{"compound": "an O vacancy near the interface of amorphous HfO2 on amorphous InGa3Zn2O8", "system": "0.9 Å into the amorphous HfO2 from interface 2, at a site bonded to 2 Hf + 1 Zn", "method": "HSE", "remark": "one site in one model; shallow levels aren't counted; a lower structure may be missing", "stable charge across the gap of amorphous InGa3Zn2O8 [e]": 2}
{"compound": "O vacancy in the vicinity of the a-InGa₃Zn₂O₈/a-Al₂O₃ interface", "system": "0.8 Å from interface 2 on the amorphous InGa₃Zn₂O₈ side", "method": "TASK", "remark": "one site in one model; shallow levels aren't counted; a lower structure may be missing", "stable charge across the gap of amorphous InGa3Zn2O8 [e]": 2}